Computed values

Formula  Symmetry  Case  Functional  Ionisation energy [eV]
In2TeO5  Pnma  (013) surface  r2SCAN  6.31